Simulation summary

Calculations on LaNiRhSb2 (P4/nmm) with r²SCAN yield an electrons per atom (filled shells, La 5d) of 2.2, a band centre from the Fermi level (filled shells, La 5d) of -2.72 eV, an electrons per atom (filled shells, La 4f) of 0.2, a band centre from the Fermi level (filled shells, La 4f) of -1.84 eV, an electrons per atom (filled shells, Ni 3d) of 9.0 and a band centre from the Fermi level (filled shells, Ni 3d) of -2.15 eV.
Calculations on Na6AtBr5 (C2/m) with r²SCAN+rVV10 yield a volume of 27.4 Å³/atom.
Calculations on Pt8Ag (P-31m) with r²SCAN (remark: metallic, and in good metals electrons carry most of the heat) yield a bulk over shear modulus of 3.83, a longitudinal sound speed of 4.11 km/s, a transverse sound speed of 1.81 km/s, a mean sound speed of 2.04 km/s, a Debye temperature of 244 K and a minimum lattice thermal conductivity of 0.69 W/(m K).
Calculations on Ba3As2O6 (P-1) with r²SCAN yield a formation energy of -2.45 eV/atom.
With r²SCAN, we obtain for NiPd8Ag2 (C2/m) a states at the Fermi level of 0.83 per eV per atom.
With r²SCAN, we obtain for Y2CTe (P63/mmc) a resistivity times mean free path along worst axis of 191 ×10⁻¹⁶ Ω m².
With r²SCAN+U, we obtain for AgNi2TeO6 (P1) a nearest neighbours (Te–O) of 1.91 Å, a nearest neighbours (Ni–O) of 1.99 Å and a nearest neighbours (Ag–O) of 2.13 Å.
Calculations on CuMg2TeO6 (P1) with r²SCAN+U yield a formation energy of -1.90 eV/atom.
Calculations on BaCuSbSe3 (Pbam) with r²SCAN+rVV10 yield a volume of 28.0 Å³/atom.
With r²SCAN, we obtain for TlHP2O6 (P-1) an electron mass within layers of 0.96 m_e, an electron density of states mass of 1.6 m_e, an effective density of conduction states at 300 K of 5e+19 per cm³, a distance to the next conduction band of 0.59 eV, a hole mass of 3.0 m_e and a hole mass within layers of 2.1 m_e.
With r²SCAN+rVV10, we obtain for C11H10N4O3 (P-1) a formation energy of -0.23 eV/atom.
Calculations on GdAcO3 (Pnma) with r²SCAN yield a formation energy of -3.65 eV/atom.
With r²SCAN, we obtain for EuCr2B6 (Immm) a plasma frequency of 2.92 eV, a rms Fermi velocity of 2.84 ×10⁵ m/s, a resistivity times mean free path of 17.8 ×10⁻¹⁶ Ω m², a lowest plasma frequency of 2.65 eV, a highest plasma frequency of 3.07 eV and a resistivity times mean free path along best axis of 15.1 ×10⁻¹⁶ Ω m².
Calculations on NbVMo2 (Fm-3m) with r²SCAN yield a permittivity at 633 nm (ε1) of -0.19 and a permittivity at 633 nm (ε2) of 28.
Calculations on YbSc2Bi (Cmcm) with r²SCAN+rVV10 yield a formation energy of -0.61 eV/atom.
Calculations on CaCu2O4 (Pbcm) with r²SCAN + SOC yield a valence spin splitting of 0.00 meV, a valence spin splitting coefficient α of 0.00 eV Å, a conduction spin splitting of 0.00 meV and a conduction spin splitting coefficient α of 0.00 eV Å.